LiOH·4H₂O [P1, triclinic] was studied in r2SCAN, where its volume equals 6.8 Å³/atom.